DFT results

1. KBr·H2O [No. 51]: r²SCAN+rVV10 effective electron mass in the c direction 0.43 m_0, me* along a 0.46 m_0, electron effective mass along the b axis 0.48 m_0
2. C6H13InO3 [No. 1]: r²SCAN+rVV10 electron mass 10° off the [110] direction 1.9 m_0, electron effective mass along a direction 5° from the reciprocal axis c* 2.4 m_0, electron mass 5° off the [1−10] direction 5.6 m_0